Crystal  Symmetry  System  Theory  Remark  Result
RuPtP2F2  P3m1, no. 156  at 1.5 gigapascals  TPSS  -  calculated band gap 1.07 eV
Hg2SSe  R-3m, no. 166  -  PBEsol  -  E_form -0.07 eV/atom
Mg2SnGeO6  R3  -  PBE  -  electron band mass 0.31 mₑ
LiCuBr2  -  isolated sheet  LDA  -  calculated band gap 2.48 eV
IrPt7  Cmmm, no. 65  (001)-plane biaxial strain: -1.5%  PBEsol  -  lattice parameter a 5.449 angstrom; lattice constant b 10.88 angstrom; cell parameter along the c axis 3.981 angstrom; mass density 21.93 g/cm³; mean nearest-neighbor separation 2.702 angstrom; shortest bond length from Pt to its first coordination sphere 2.695 angstrom
Hf2PtNiSi4  Pm, no. 6  -  SCAN  doubtful: it includes the strain energy of another functional's geometry  E_form -0.57 eV/atom
Ti2HfCN2  I4mm, no. 107  -  PET-MAD-S 1.6 (machine-learned potential)  -  elastic stiffness coefficient c44 137.5 GPa
PdInSn2  P-3m1, no. 164  +2.4% biaxial strain in (10-10), no Poisson relaxation  revPBE  -  DOS near EF (about ±0.2 eV) 0.414 states/eV per atom; average electron speed at the Fermi level 7.364 10⁵ m/s